* α-cristobalite SiO2(101) surface with 4.9 single silanol groups per nm², band of the Hf-O stretch of OH bonded to Hf (mixed with the bend of OH bonded to Hf; the 2nd highest in wavenumber of 3 such; one mode per cell) at the reacting site before the step Hf-O-H* + TiCl4 → Hf-O-TiCl3* + HCl (earlier: HfCl4 binds at O-H and loses Cl as HCl, then H2O replaces the grafted group's Cl with OH, releasing HCl (three times)), A_cell = 1.6 nm²: rev-vdW-DF2 d_avg of the bonds involved in the stretching mode 1.998 angstrom